First-principles data

compound & system & method & remark & ε(+2/+1) − E$_{VBM}$, a-ZrO$_2$ [eV] \\
\hline
near-interfacial O_i defect in an a-ZrO$_2$/a-Al$_2$O$_3$ stack & 4.3 Å deep in a-ZrO$_2$ from interface 1, 1 O + 2 Zr bonded in charge state +2, 3 Zr bonded in charge state -2 & HISS & one site in one model; a metastable level in HSE06; includes a wider rearrangement of the stack; the defect moves or rebonds away from this site; its depth differs with its charge; the same calculation in HSE06 missed its lab check & 1.52 \\